Calculated properties

hydroxylated α-cristobalite SiO2(101) (single silanols, 4.9 OH/nm²), band of the Zr-O stretch of O bonded to Hf and Zr (mixed with the Zr-N stretch of N bonded to two C and Zr; Hf-O stretch of OH bonded to Hf and Zr; one mode per cell) at the reacting site after the step Hf-O-H* + Zr(NMe2)4 → Hf-O-Zr(NMe2)3* + HNMe2 (earlier: HfCl4 binds at O-H and loses Cl as HCl, then H2O replaces the grafted group's Cl with OH, releasing HCl (three times)), cell area 1.6 nm² by r²SCAN+rVV10 (remark: such values missed their lab check in r2SCAN+rVV10; the product may have lower forms; less sure, as it couples to atoms that were held) -> harmonic vibrational wavenumber ν̃ 545 1/cm